Simulation summary

With LAK on r2SCAN geometries, we obtain for an In atom (bonded to 4 O and 1 H; to 4 O without the defect; 2.12 Å from the defect) at interstitial H (charge -1; as H on metal; nearest metals Zn at 1.7 Å, In at 2.1 Å, Zn at 2.9 Å, In at 2.9 Å and Ga at 3.3 Å) in amorphous InGaZnO4 of low density (4.75 g/cm³) (remark: such values missed their lab check, which had only other elements; a learned potential made the glass; usually not the lowest form at this charge) a quadrupole coupling C_Q of ¹¹⁵In of -256 MHz.